At the r²SCAN+U level, orthorhombic Sr₄FeIrO₈ (Cmmm, #65) shows a net magnetic moment of 0.50 μB/atom.

At the DFT (r2SCAN) level, Ba2Rh3 (Fdd2) shows a net magnetic moment of 0.09 μB/atom.

At the DFT (r2SCAN) level, Co2RhSn3 (Cmmm) shows a net magnetic moment of 0.00 μB/atom.

At the r²SCAN+rVV10 level, RbEuSiS4 (P212121) shows a net magnetic moment of 0.86 μB/atom.

At the r²SCAN+U+rVV10 level, monoclinic Fe₂SbBr₈ (C2/m, #12) shows a net magnetic moment of 0.00 μB/atom.

At the DFT (r2SCAN) level, tetragonal Cr₄AlSi (P4/mmm, #123) shows a net magnetic moment of 0.13 μB/atom.

According to DFT (r2SCAN), Ca6PdGe2 (P-62m) has a net magnetic moment of 0.02 μB/atom.

According to DFT (r2SCAN), Sc6Sn2B (Fm-3m) has a net magnetic moment of 0.25 μB/atom.

At the r²SCAN+U level, Rb3Li2PuF9 (P-3m1) shows a net magnetic moment of 0.27 μB/atom.

According to r²SCAN+U, tetragonal Ca₃Ni₂O₆ (I4/mmm, #139) has a net magnetic moment of 0.00 μB/atom.

According to DFT (r2SCAN), LiBaGdS3 (Cmcm) has a net magnetic moment of 0.00 μB/atom.

At the r²SCAN+rVV10 level, CsGdCdTe3 (Cmcm) shows a net magnetic moment of 0.00 μB/atom.

At the r²SCAN+U level, monoclinic AgFeF₅ (C2/c, #15) shows a net magnetic moment of 0.00 μB/atom.

According to r²SCAN+U, monoclinic Ca₄ZnFe₃Si₈O₂₄ (P2, #3) has a net magnetic moment of 0.10 μB/atom.

At the DFT (r2SCAN) level, orthorhombic La₃Co₂Sn₇ (Cmmm, #65) shows a net magnetic moment of 0.12 μB/atom.

At the r²SCAN+rVV10 level, tetragonal LaCrC (P4/nmm, #129) shows a net magnetic moment of 0.00 μB/atom.